r²SCAN+U gives Cu₂NiO₄Sn (P2/m) a bulk modulus of 148 GPa.

DFT (r2SCAN) predicts that AlB₄Ti (Immm) has a bulk modulus of 225 GPa.

DFT (r2SCAN) predicts that NiAs-type CuSn (P6₃/mmc) has a bulk modulus of 90 GPa.

DFT (r2SCAN) predicts that CNTa₂ (P4/mmm) has a bulk modulus of 347 GPa.

DFT (r2SCAN) predicts that Mg₈Sc (I4/mmm) has a bulk modulus of 42 GPa.

DFT (r2SCAN) gives CGa₂NTa₄ (P3̄m1) a bulk modulus of 223 GPa.

DFT (r2SCAN) gives PdIrF6 (P-31c) a bulk modulus of 52 GPa.

r²SCAN+U predicts that Ag₂CrF₅ (Immm) has a bulk modulus of 70 GPa.

DFT (r2SCAN) predicts that LiMg₄O₁₂V₃ (I4̄2d) has a bulk modulus of 116 GPa.

DFT (r2SCAN) gives Al₃CuNb₃Si₂ (P6̄2m) a bulk modulus of 173 GPa.

r²SCAN+U gives CsCoF3 (C2/m) a bulk modulus of 48 GPa.

DFT (r2SCAN) predicts that Mn3PdP2 (Pmc21) has a bulk modulus of 96 GPa.